First-principles data

Compound  Symmetry  Theory  Elastic Debye temperature [K]
monoclinic Zn$_6$Ir$_3$Mg$_2$  C2/m  GGA-PBEsol  291.8
ScCu2Si  Cmcm  GGA-PBEsol  453.4
SrW2O6  C2/m  GGA-PBEsol  355.9
monoclinic Al$_5$Co$_4$Si  C2/m  GGA-PBEsol  577.8
Ni6AuZn5  P2/m  GGA-PBEsol  362.2
BeZnGe2As4  C2  PET-MAD-S 1.6 (machine-learned potential)  352.9
tetragonal GaPtV  I4mm  GGA-PBEsol  356.6
ScFeIrRh  F-43m  GGA-PBEsol  348.8
Ta8Rh2GaSn  P422  PET-OMAD-S (machine-learned potential)  273.4
monoclinic CoZrSi  P2$_1$/m  GGA-PBEsol  485.4
tetragonal Cu$_2$MgSiSe$_4$  I$\bar{4}$2m  GGA-PBEsol  270.0
rhombohedral Pb$_5$S$_3$Te$_2$  R$\bar{3}$m  GGA-PBEsol  208.4